{"formula": "FeSb", "sg": "P63/mmc", "case": "(11-20) surface, 8.0 Å film", "xc": "DFT (PBE)", "electron work function [eV]": 4.46}